Simulation summary

- BaAg2SiS4 in I222, #23, gap: HSE06, wavelength: 589, thickness: 500: r²SCAN+rVV10 with independent particles and HSE06's gap, at long wavelengths long-wavelength refractive index (IPA) 2.38, static birefringence Δn (IPA) 0.134
- Hf2CoAl8 in P4/mmm, #123: DFT (r2SCAN) volumetric mass density 5.92 g cm⁻³, energy above the lowest-energy combination of other phases 6 meV per atom, cohesive energy of the solid 4.63 eV per atom, density of states at the Fermi level 0.29 per eV per atom
- In2Te2S in Cc, #9, wavelength: 405, thickness: 500, diameter: 20, bias: 1.2, gap: G0W0, bands: semilocal: G0W0 from r²SCAN, with r²SCAN's spin-orbit correction calculated energy gap of the photodiode's absorbing layer 2.05 eV
- MgTa4VO12 in P1, temperature: 300: Boltzmann equation in the hybrid HSE06 average fractional linewidth Γ/ω at T = 300 K from the HSE06 phonon BTE 1.90 %, off-diagonal fraction κOD/κL at 300 K from phonon Boltzmann transport at the HSE06 level 5.03 %
- V2MoRu in Fm-3m, #225: DFT (r2SCAN) Drude plasma frequency calculated with r2SCAN 4.01 eV, electrical resistivity of a square nanowire 8 nm wide at 300 K (r2SCAN) 34.7 μΩ-cm, phonon-limited resistivity at 77 K from the Ziman formula (r2SCAN) 1.45 μΩ-cm, Drude momentum relaxation time at T = 300 K calculated with r²SCAN 20.0 fs, phonon-limited TCR at 300 K 0.393 % per K, resistivity anisotropy ρ_max/ρ_min (r2SCAN) 1.00
- La4Bi2Te in I-42d: r²SCAN+rVV10 magnetic moment 0.00 μ_B/atom
- AlHf4N3 in P63/mmc: r²SCAN with the coupling to phonons r2SCAN Sommerfeld coefficient 5.85 mJ/(mol K²)
- DyCoB4 in Pbam, #55: DFT (r2SCAN) volume per atom 9.5 Å^3/atom
- Y2Au2In in P4/mbm, #127: DFT (r2SCAN) root mean square Fermi velocity 4.65 10⁵ m/s
- Sc4Rh in I4/m, #87: r²SCAN+rVV10 hyperbolic window width ΔE 0.00 eV, chroma C* 4, color coordinate L* 74, a* value 3, yellowness (b*) 3, smallest eigenvalue of the plasma frequency tensor 1.92 eV
- ScIn3N4 in Cm, #8: DFT (r2SCAN) volumetric mass density 6.05 g cm⁻³, energy above the lowest-energy combination of other phases 80 meV per atom, cohesive energy of the solid 4.33 eV per atom
- CuBeGaSe3 in Cm: perturbation theory (r²SCAN) electronic contribution to the dielectric constant as entered in AMSET 7.7
- Sr4CaAl9 in R-3m, #166: DFT (r2SCAN) ξ0 (clean limit, r2SCAN) 2634 nm, r2SCAN London penetration depth λL in the clean limit 71 nm, r2SCAN product λ⟨ω²⟩ of EPC constant and mean square phonon frequency 195 meV², ω_log (r2SCAN) 19.3 meV
- Nb3Mo2Ru in P-3m1, #164: DFT (r2SCAN) K0 234 GPa
- CaTi2O4(130) in Cmcm, #63: DFT (r2SCAN) work function 1.61 eV
- CsNaGa2H8 in R-3, #148: DFT (r2SCAN) magnetic moment 0.00 μ_B/atom
- ZnTa2O6 in P4_2/mnm, #136, temperature: 300, mass of: Zn, mass: 24.3: Boltzmann equation in r²SCAN, with Zn's mass set to 24.3 relative coherence contribution to the lattice thermal conductivity at 300 K (BTE, r2SCAN, one element's mass changed) 13.28 %, four-phonon scattering fraction for heat-carrying modes at 300 K from the Boltzmann transport equation with r2SCAN and an altered atomic mass for one element 14.2 %, phonon mean free path at 50% cumulative lattice thermal conductivity at 300 K (BTE, r2SCAN, one element's mass changed) 17.7 nm, lattice thermal conductivity along the a axis at 300 K from the Boltzmann transport equation in r2SCAN with the atomic mass of one element changed 5.13 W m⁻¹ K⁻¹, κl,b (300 K, BTE, r2SCAN, mass substitution on one element) 5.13 W m⁻¹ K⁻¹, c-axis lattice thermal conductivity at 300 K from the Boltzmann transport equation in r2SCAN with the atomic mass of one element altered 4.34 W m⁻¹ K⁻¹
- LaIrO3 in Pnma, #62: DFT (r2SCAN) K0 202 GPa
- Co4Ru3 in I4/mmm: DFT (r2SCAN) shear elastic modulus 103 GPa, elastic modulus 265 GPa
- Sc7Pd2Te2 in Imm2, #44: DFT (r2SCAN) volumetric mass density 5.25 g cm⁻³, energy above the lowest-energy combination of other phases 10 meV per atom, cohesive energy of the solid 4.57 eV per atom, density of states at the Fermi level 0.83 per eV per atom
- Na5Pd2Tl5(11-20) in R-3m, #166: DFT (r2SCAN) surface formation energy 0.43 J m⁻²
- Fe5Co6Ge in Immm, #71: DFT (r2SCAN) maximum local magnetic moment 3.14 μ_B, magnetization 2.14 T, Fermi-level spin polarization magnitude 4 %, energy by which FM order is favored over the best competing order 161 meV per magnetic atom
- Ruddlesden–Popper NaLaTiO4: a fit to the RPA's screening (on r²SCAN's bands) screening wavenumber 1.38 Å⁻¹
- CuPt-ordered Ga2AsP in R3m: strained cells' stresses (r²SCAN) input longitudinal modulus for the AMSET calculation 150 GPa
- K2Pd3S4 in Fddd: DD-r²SCANH with spin-orbit coupling calculated Eg 2.39 eV
- Ta2Nb2C3 in C2/m, #12: DFT (r2SCAN) volume per atom 12.5 Å^3/atom
- Cd3SeS2 in Cc, #9: DFT (r2SCAN) volumetric mass density 5.02 g cm⁻³, energy above the lowest-energy combination of other phases 5 meV per atom, cohesive energy of the solid 2.73 eV per atom
- HoZnAsO in R-3m, #166: r²SCAN+rVV10 (remark: 4f levels left out) calculated Eg 0.90 eV
- ZrTa2N in P4/nmm, #129: DFT (r2SCAN) formation energy from the elements -0.94 eV per atom
- half-Heusler ZrPtSn: at 0 K, r²SCAN+rVV10 maximum clamped Pockels coefficient r^S 0.18 pm/V, maximum clamped electro-optic figure of merit n³r 10.9 pm/V, maximum clamped electro-optic figure of merit n³r/ε (ε along the field) 0.562 pm/V
- MnOs3(10-11) in P6_3/mmc, #194: DFT (r2SCAN) work function 4.56 eV
- CaMn2Bi2 in P-3m1, #164: DFT (r2SCAN) formation energy from the elements -0.42 eV per atom